cubic NaCaSb (F-43m), type: ZrBeSi by derived from the RPA on a second structure type (on r2SCAN's orbitals) -> absolute RPA energy difference from the ZrBeSi-type form 6 meV per atom